Li2MgNpS4 in No. 10 by r2SCAN → electron effective mass along [010] 3.3 mₑ